{"formula": "P63/mmc AgCoO2(0001) on Pbca HfO2(011)", "xc": "r²SCAN+rVV10", "interface dipole [eV]": 1.59}
{"formula": "Fm-3m Al (111)/Cmc2_1 Si2N2O (100) interface", "xc": "r²SCAN+rVV10", "interface dipole [eV]": -0.72}
{"formula": "F-43m SiGe (110)/P4/nmm PbBrF (001) interface", "xc": "r²SCAN+rVV10", "interface dipole [eV]": -0.06}
{"formula": "R-3m LaSb5O12 (10-14)/R-3 MgTiO3 (10-14) interface", "xc": "r²SCAN+rVV10", "interface dipole [eV]": 1.23}